Calculated properties

crystal; space group; case; method; remark; result
amorphous oxide with a metal composition of In:Ga:Zn = 2:1:1; -; "Zn atom (bonded to 5 O; 2.20 Å from the defect) at an O vacancy (charge 0; the missing O was bonded to 2 In, 1 Ga and 1 Zn; nearest metals Ga at 2.2 Å, Zn at 2.2 Å, In at 2.3 Å, In at 2.6 Å and In at 3.0 Å)"; r²SCAN; "not checked against measurements; a learned potential made the glass; includes a lasting rearrangement of the glass; with the core hole its sign may differ"; "Zn 1s binding energy shift in the initial-state approximation, relative to the Zn mean in the pristine film 0.27 eV; initial-state contribution to the Zn 1s binding energy shift, referenced to the same atom with no defect present 0.55 eV"
orthorhombic Ni2 Si1; #62; vacancy-mediated vanadium diffusion, on Ni's site, paired with a vacancy of Ni, axes b < a < c, rich limits set by the pure elements or spontaneous vacancies, ignoring other compounds; r²SCAN; "this method missed its lab check; diffusion in real samples may be far faster"; "activation energy of diffusion with equilibrium vacancies, Ni-rich 2.74 eV; activation energy of diffusion with equilibrium vacancies, Si-rich 1.95 eV"
near-interface O vacancy with added NH, for a-La₂O₃ on a-SiO₂; -; 1.8 Å into the amorphous La2O3 from interface 1; r²SCAN; "one site in one model; a metastable level in HSE06; the glass itself may hold the carrier; the same calculation in HSE06 missed its lab check"; "+1/0 trap level above the valence band edge of amorphous La₂O₃ 0.53 eV; 0/-1 trap level above the valence band edge of amorphous La₂O₃ 3.54 eV"
pristine tetragonal SrTiO₃(001) with TiO₂ termination; -; etch step SOCl2(g) → 2 Cl (each on 1 Ti) + SO (on 2 O and 1 Ti) (SOCl2 breaking its S-Cl bond), 1.21 nm² cell; r²SCAN+rVV10; "not checked against measurements; no saddle was found"; reaction barrier with respect to the path's starting point 0.00 eV
Pb diffusion along the coincidence interface between Rh (111) and the Al-terminated (0001) face of α-Al₂O₃; -; matched at 3:1 surface cells, rotated by 30°, Al2O3 strained by -2.2% and -2.2%; RPBE; "the same calculation in r2SCAN missed its lab check; an idealized interface; the cell's two interfaces act on each other across the thin layer"; "E_a along [1̄01], with any defect formation energy included 2.12 eV; E_a along [12̄1], with any defect formation energy included 2.12 eV; minimum activation energy over directions, referenced to bulk diffusion -0.88 eV; E_a,gb(min) − E_a,bulk + ΔE_seg -2.11 eV"
bare AlN(101̄0) surface; -; "surface Al atom (bonded to 3 N, and to N of the adsorbate; 0.1 Å above the adsorbate-free surface's top heavy atom) beside intact adsorbed SiMe3(NHSiMe3), coverage 0.59 per nm²"; r²SCAN ΔSCF on r²SCAN+rVV10 geometries; "its lab check passed, but had no case like this; at best metastable, as a reacted form is lower"; "Al 2p3/2 core-level shift with respect to the substrate line 0.43 eV; Al 2p3/2 initial-state shift vs. the substrate line 0.35 eV; final-state term of ΔE_B(Al 2p3/2) relative to the substrate peak 0.08 eV"
(2×2) phase of fcc-site O on Ir(111) at 1/4 ML coverage; -; "surface O atom (bonded to 2 Ir, and to Ru of the adsorbate; 0.4 Å above the adsorbate-free surface's top heavy atom) beside the adsorbed product of the step Ru(EtCp)2 → Ru(EtCp)* + EtCp*, coverage 0.98 per nm²"; RPBE ΔSCF on r²SCAN+rVV10 geometries; "its lab check passed, but had no case like this; the product may have lower forms"; O 1s core-level binding energy (CLBE, Fermi-level reference, aligned to one measured peak) 529.99 eV
a bilayer of ZrSSe (Se-Zr-S from the bottom) on HfSe2 with its upper layer shifted 5/6 of the cell's long diagonal from AbC CbA stacking; -; sites lettered from the bottom, anions in capitals, strained to a common lattice, AbC AcB is at 1/3; r²SCAN+rVV10; not checked against measurements; "energy difference relative to the AbC AcB stacking configuration 41.31 meV per unit cell; interlayer gap Δz between the interfacial atomic planes 3.484 Å; potential step (top vacuum minus bottom vacuum) 31.9 mV"
LiNbO3-type LiTaO₃; -; vanadium dopant on a Ta site; HSE; "a less sure level; this method missed its lab check on levels"; "0–0 transition energy for hole capture starting from charge state -1 2.93 eV; lattice relaxation energy for hole capture by the -1 charge state 1.26 eV; ⟨ħω⟩ (h⁺ capture, initial q = -1) 75 meV; lower limit on the Huang–Rhys factor for hole capture by a center of charge -1 16.7; classical barrier ΔE_b for non-radiative hole capture in the -1 charge state 0.55 eV; peak emission energy E_em for hole capture at charge -1 (if radiative) 1.67 eV"
amorphous Ga-Zn oxide (Ga:Zn = 2:1); -; "Ga atom (bonded to 4 O; 3.72 Å from the defect) at interstitial H (charge +1; as a hydroxyl; nearest metals Zn at 2.4 Å, Zn at 2.5 Å, Ga at 2.6 Å, Zn at 2.7 Å and Ga at 3.0 Å)"; LAK on r²SCAN geometries; "such values missed their lab check; a learned potential made the glass; includes a lasting rearrangement of the glass"; ⁷¹Ga NMR quadrupolar coupling parameter C_Q -20.5 MHz
amorphous oxide with a metal composition of In:Ga:Zn = 1:3:2; -; O atom (bonded to 1 In and 2 Ga at 1.83 to 2.17 Å), defect-free, quenched sample 6; HSE06 on r²SCAN geometries; "such values missed their lab check; a learned potential made the glass"; C_Q(¹⁷O) 4.70 MHz
interstitial Ga near the interface of amorphous HfO2 on amorphous InGaZn4O7; -; 0.1 Å into the amorphous HfO2 from interface 2, bonded to 5 O at charge +3, bonded to 5 O at charge +1; HSE; "one site in one model; one charge is only metastable; this method missed its lab check"; "+3/+1 trap level above the valence band edge of amorphous HfO₂ 3.13 eV; E_CBM(a-HfO₂) − ε(+3/+1) 2.42 eV"
orthorhombic N2 O1 Si2; #36; Ge dopant on a Si site, net spin 0 μB at charge 0 and 1 μB at charge -1; r²SCAN; "one charge is never the lowest (negative U); this method missed its lab check"; "acceptor ionization energy (0/1−) 5.21 eV; acceptor level (0/1−) below E_c 0.42 eV"
one tungsten atom incorporated substitutionally on the tantalum sublattice 3.3 Å beneath the epsilon-TaN(101̄1) surface terminated by nitrogen; -; -; r²SCAN+rVV10 on rescaled rev-vdW-DF2 geometries; the same calculation in rev-vdW-DF2 missed its lab check on pure metals; reaction energy ΔE for host + W(s) → W-substituted host + Ta(s) 1.58 eV
sphalerite ZnSe; -; Sc dopant on a Zn site; DD-RSH-CAM; "less sure for a partly filled d or f shell; this method missed its lab check"; "donor level (1+/0) above E_v 2.94 eV; donor ionization energy (1+/0) 0.14 eV"
2×1-reconstructed Si₀.₅Ge₀.₅(100) with one H on each dimer atom, modified by H-to-Cl replacement at 1.6 per nm²; -; recoil ejection of SiCl from the surface, kick along the outward normal to the group SiCl as a whole, which has 3 Si-Ge bonds to the surface and whose Si lies 1.94 Å below the highest atom, 1.22 nm² cell at 0 K; r²SCAN molecular dynamics; "not checked against measurements; the threshold for a recoil of one of its atoms alone could be quite different"; "critical recoil energy 7.84 eV; recoil threshold in units of the frozen-atom removal energy 1.34"